Task: estimate the harmonic transition-state theory on rev-vdW-DF2 result for Ta(HCl)NCl3* → TaNCl3* + HCl* on the N-terminated ε-TaN(10-11) surface (remark: this method missed its lab check on barriers; the barrier may be far too high, as the path may not begin at the reactant's lowest pose; no saddle, as the path falls straight to the products; a reactant or product has no intact minimum; further bonds break past the saddle).
Answer: log10(k_f/s⁻¹) at 200 °C 6.4, log10(k_f/s⁻¹) at 300 °C 7.6 and log10(k_f/s⁻¹) at 400 °C 8.4

Q: What does HSE06 (partly with r2SCAN force constants) + T-matrix and Boltzmann transport give for ruthenium replacing boron (Ru_B) in c-boron nitride (+1 charge state, 1 × 10²⁰ defects per cm³, excluding phonon scattering by free carriers) (remark: the same calculation in r2SCAN missed its lab check on dopants that give free carriers; from a small supercell, whose images affect the defect strongly)?
A: The average defect scattering rate of 3 THz phonons from mass contrast alone is 1.6 ns⁻¹, the average defect scattering rate of 4 THz phonons from mass contrast alone is 7.2 ns⁻¹, the average defect scattering rate of 6 THz phonons from mass contrast alone is 170 ns⁻¹, the average defect scattering rate of 8 THz phonons from mass contrast alone is 510 ns⁻¹, the average defect scattering rate of 12 THz phonons from mass contrast alone is 79 ns⁻¹ and the average defect scattering rate of 16 THz phonons from mass contrast alone is 60 ns⁻¹.

Q: What does PBEsol + defect scattering theory give for carbon replacing silicon (C_Si) in HfSi (hafnium monosilicide) (space group Pnma) (remark: not checked against measurements; only the initial slope, as a whole at.% may add far less; spin-orbit coupling would change it)?
A: The average residual resistivity per at.% over crystal directions, dilute limit is 14.8 μΩ cm per at.%.

Task: estimate the r2SCAN+rVV10 result for the etch step (*CH2)2(*O)SiF + H2O(g) → (*CH2)(*O)SiF(OH) + *CH3 (H2O breaking the Si-C back bond; CH2 in place of two of the site's O neighbours) on hydroxylated α-cristobalite SiO2(101) surface with a single-silanol density of 4.9 OH/nm² (1.63 nm² slab cell) (remark: not checked against measurements).
Answer: reactant adsorption energy before reaction (negative means binding) -0.61 eV and ΔE from the separated reactants to the product -0.64 eV

Q: What does optB88-vdW//rev-vdW-DF2 give for the transfer of one CH3CH(CH2)CH3 ligand from adsorbed Al(CH3CH(CH2)CH3)2I to the Al/Sc-terminated Al3Sc(111) surface to leave adsorbed Al(CH3CH(CH2)CH3)I (remark: the same calculation in rev-vdW-DF2 missed its lab check)?
A: The TS energy vs. gas-phase reactant is -1.42 eV.

Q: What does r2SCAN+rVV10 give for the reaction B-N + NH3 → B-NH2 + H-N of one molecule with one B-N bond in amorphous SiBCN with 8 at.% H (Si28B24N54C8H10 model) (single site chosen for a low-energy product: bond length 1.51 Å, B under attack bound to 3 N, departing N bound to 1 B and 2 Si with angles of 96° and 105° to that bond) (remark: this method missed its lab check on reaction energies; the glass is a bond-switching model; this glass's gap and easiest reactions may be those of defects)?
A: The reaction Gibbs energy at 25 °C and 1 bar partial pressure of each gas is -1.68 eV, the reaction Gibbs energy at 400 °C and 1 bar partial pressure of each gas is -1.08 eV and the reaction Gibbs energy at 900 °C and 1 bar partial pressure of each gas is -0.31 eV.

Q: What does DFT-r2SCAN give for a titanium substitutional (Ti_Ge) in diamond-cubic germanium (space group Fd-3m) (lowest-energy configuration for each charge state)?
A: The relaxation volume of the defect with charge 0 is 7.7 Å^3, the dE_f/dε for biaxial strain in the (001) plane, tension positive, q = 0 is -45 meV/% and the formation energy change per unit tensile strain under [110] uniaxial stress, defect charge 0 is -22 meV/%.

Task: estimate the DFT-r2SCAN result for GaN (space group P63mc) (wurtzite structure, in shear on (11-20) along [0001], other stresses relaxed).
Answer: energy increase ΔE relative to the unsheared crystal at 21% shear strain 149.8 meV atom⁻¹, energy increase ΔE relative to the unsheared crystal at 24.5% shear strain 202.1 meV atom⁻¹, energy increase ΔE relative to the unsheared crystal at 28% shear strain 261.2 meV atom⁻¹ and energy increase ΔE relative to the unsheared crystal at 31.5% shear strain 325.7 meV atom⁻¹

Task: estimate the LAK on r2SCAN geometries result for a Ga atom (bonded to 4 O; 2.99 Å from the defect) at an O vacancy holding one H (charge -1; as H on metal; the missing O was bonded to 2 Ga and 1 Zn; nearest metals Ga at 1.6 Å, Zn at 1.7 Å, Ga at 2.1 Å, Ga at 3.1 Å and Zn at 3.5 Å) in amorphous InGaZnO4 cooled from the melt at 3 K/ps (remark: such values missed their lab check; a learned potential made the glass; it may ionize in a larger cell; metals trap two of the electrons, and in HSE06 such forms are almost never as stable as charge +1).
Answer: ⁷¹Ga QCC (C_Q) -14.4 MHz

Q: What does DFT-PBEsol give for randomly distributed Os vacancies in Os2Al3 (space group I4/mmm) (6.0 defects per 100 lattice sites, i.e. 15% of the Os sublattice)?
A: The shortest Os–Os distance is 2.76 Å, the smallest separation between any osmium atom and its nearest aluminum neighbour is 2.43 Å and the shortest Al–Al distance is 2.52 Å.

Task: estimate the rev-vdW-DF2 result for the band of the antisymmetric Ru-O stretch of O bonded to three Ru (2 modes per cell) at the reacting site after the step MoO2Cl2 → MoOCl2* + O* on bare (0001)-oriented Ru (1.0 nm² per periodic cell) (remark: not checked against measurements; the product may have lower forms).
Answer: per-cell infrared absorption intensity for light polarized normal to the surface 0.0 km/mol

Q: What does DFT-r2SCAN give for a Hf atom (bonded to 5 O at 2.02 to 2.11 Å and 1 Ru at 2.82 Å; 2.7 Å into the amorphous HfO2 from the electrode's outer plane) in a stack of amorphous HfO2 between Ru(0001) electrodes (remark: one small model of the interface; the stack has a lower, rebuilt form)?
A: The Bader atomic charge Q_B(Hf) in the electronic ground state is 2.58 e and the change in the atom's electron count on creating its core hole, for bands within about 1 eV of the Fermi level is 0.30.

Q: What does r2SCAN molecular dynamics give for one impact of a neutral 50 eV Ar atom on Si(100)-(2×1), with one Cl on each dimer atom (incident at 75° from the normal, on a line that passes 1.52 Å from Cl 1.9 Å above the top and 0.90 Å from Cl 1.9 Å above the top, slab at 0 K, depths below the host's highest atom, negative above it) (remark: one trajectory, not a mean)?
A: The instantaneous depth of the bombarding particle 0.8 fs into the trajectory is -5.55 Å, the instantaneous depth of the bombarding particle 5 fs into the trajectory is -5.38 Å, the instantaneous depth of the bombarding particle 9.2 fs into the trajectory is -5.21 Å, the instantaneous depth of the bombarding particle 13.4 fs into the trajectory is -5.05 Å, the instantaneous depth of the bombarding particle 17.6 fs into the trajectory is -4.88 Å and the instantaneous depth of the bombarding particle 21.7 fs into the trajectory is -4.71 Å.

Task: estimate the transition-state theory on rev-vdW-DF2//r2SCAN+rVV10 result for the reaction HfCp(NMe2)3 → C11H22HfN3* + H* (by C-H scission; HfCp(NMe2)3 = (cyclopentadienyl)tris(dimethylamido)hafnium) at a full inhibitor layer of butyl(dimethylamino)dimethylsilane (bound by SiMe2(nBu)(NMe2) → SiC8H20N* + ½ H2; 2.0 per nm²), less one molecule per cell, on bare (110) face of tungsten (at a gas pressure of 10 Pa, in a 1.48 nm² simulation cell) (remark: not checked against measurements; from a constrained structure, not a true saddle; the top may be a constrained point on the way into the layer; with estimated vibrations).
Answer: E_a(from adsorbed state, 250 °C) in the Arrhenius rate law 0.31 eV, base-10 logarithm of the unimolecular rate constant from the adsorbed state in s⁻¹ at 250 °C 9.1, log10 of the back-reaction rate constant in s⁻¹ at 250 °C 2.3 and log10 of the probability of reaction per gas-surface collision at 250 °C -3.9

Task: estimate the PBE0-D3(BJ)/SMD//B3LYP-D4 result for Si nitride Si-N bond cleavage by HF + H3O⁺ (Si(OH)3-NHSi(OH)3 cluster, water as solvent) (3 more waters included explicitly, 1 mol dm⁻³ etchant with its components already associated, proceeds associatively) (remark: this method missed its lab check; ωB97M-V's Si-N barriers are far below those from measured etch rates).
Answer: overall free-energy barrier ΔG‡ (25 °C, largest climb from the reactants or any earlier minimum) 24.1 kJ/mol and log10 of the pseudo-first-order Eyring rate constant per bond in s⁻¹ at 25 °C and 1 mol/L preassociated etchant 8.6

Q: What does RPBE//rev-vdW-DF2 give for the reaction Rh(cod)(Cp)* → Rh(Cp)* + cod* on Rh(111) precovered with 3.8 NH per nm² (1.57 nm² cell, cod: 1,5-cyclooctadiene) (remark: DFT didn't follow the whole path; it binds differently on the clean surface; the clean surface's value is doubtful)?
A: The coverage-induced shift of the transition-state energy from its clean-surface value, both relative to the gas phase is 0.76 eV.

Q: What does LAK with a full core hole on r2SCAN geometries give for an O atom (neighbours Ga at 1.82 Å (which has 4 O), Zn at 1.91 Å (4 O), In at 2.18 Å (6 O)) in amorphous oxide with a metal composition of In:Ga:Zn = 2:1:1 (melt-quench model no. 3, without defects, 1 eV smearing, energy calibration from the experimental ZnO peak position) (remark: not checked against measurements; a learned potential made the glass)?
A: The O K-edge XAS peak cross-section (1st of 3 peaks) is 0.85 Mb, the peak absorption cross section at the oxygen K edge (2nd peak out of 3) is 0.88 Mb and the O K-edge NEXAFS cross section at the 3rd of 3 maxima is 0.40 Mb.

Task: estimate the DFT-r2SCAN result for Al-doped Σ3 (112)[1-10] symmetric tilt grain boundary in bcc Mo (preferred segregation site, areal solute density 1/0.73 nm⁻²).
Answer: shortest Al-Mo distance from the solute 2.70 Å, q_Bader of the Al solute 1.00 e and Voronoi volume of the Al solute 16.0 Å^3

Task: estimate the HSE06 on r2SCAN geometries result for an O atom (bonded to 2 In and 2 Zn; 3.67 Å from the defect) at interstitial H (charge -1; as a hydroxyl; nearest metals Zn at 2.6 Å, In at 2.7 Å, In at 2.8 Å, Zn at 2.9 Å and In at 3.1 Å) in amorphous In-Zn oxide (In:Zn = 2:1) (remark: such values missed their lab check; a learned potential made the glass; it may ionize in a larger cell; metals trap two of the electrons, and in HSE06 such forms are almost never as stable as charge +1).
Answer: ¹⁷O quadrupolar coupling constant C_Q -2.97 MHz

Task: estimate the B3LYP-D4/C-PCM result for the TS3 structure on the aqueous-phase pathway for Ta–O scission of TaO(OH)2-OTaO(OH)2 (a molecular model of Ta2O5) by the HF2⁻ anion (3 further explicit waters, etchant at 1 mol/L, a path on which the metal first binds the new group; at this point: 2 H transfers).
Answer: d(Ta–O) for the bond to the leaving group 1.967 Å and magnitude of the unstable-mode frequency 642 cm^-1

Q: What does RPBE ΔSCF on r2SCAN+rVV10 geometries give for a C atom (in C10H8Co; bonded to 2 C and Co, and to 2 Co of the surface; one of 2 alike) of reacted CoCp2 (split into C10H8Co (on Co) and 2 × H (on Co)) on adsorbate-free Co (0001) facet (surface coverage 1.19 nm⁻²) (remark: not checked against measurements; other products may be lower)?
A: The work-function-corrected C 1s binding energy shift vs. C with 4 bonded H neighbours in CH4 vapour (Φ of the adsorbate-free surface added) is -1.85 eV.

Q: What does RPBE//rev-vdW-DF2 give for the dissociation of adsorbed CoH(PF3)2 into adsorbed Co(PF3)2 and H on the Al/Co-terminated CoAl(110) surface (remark: this method puts whole depositions too far uphill)?
A: The energy of reaction with all species adsorbed separately is -0.18 eV.

Task: estimate the DFT-r2SCAN result for an O atom (bonded to 3 In and 1 Zn; 2.60 Å from the defect) at interstitial H (charge +1; as a hydroxyl; nearest metals Zn at 2.3 Å, In at 2.5 Å, Zn at 2.6 Å, In at 2.6 Å and In at 2.8 Å) in amorphous In-Ga-Zn oxide (In:Ga:Zn = 2:2:1) (remark: not checked against measurements; a learned potential made the glass; without the cell's charged background, about 0.2 eV higher per unit of positive charge; with the core hole its sign may differ).
Answer: O 1s XPS binding energy shift (initial-state approximation) referenced to the mean of all O sites in the defect-free film -0.47 eV and O 1s binding energy shift in the initial-state approximation, relative to the same atom without the defect -0.05 eV

Task: estimate the r2SCAN with HSE06 band edges result for a tungsten interstitial (W_i) in tetragonal lead titanate (chemical potentials referenced to the elemental phases) (remark: a lower state may be missing; an unsure finite-size correction; the guest may have taken a host atom's site; not checked against measurements).
Answer: formation energy for E_F in the middle of the band gap 1.72 eV and most stable charge state with the Fermi level at midgap 6 e